First-principles data

Crystal & Functional & Shortest interfacial N–Rh bond, adsorbate N to surface Rh [Å] \\
\hline
atomic N on Rh(100) & rev-vdW-DF2 & 2.02 \\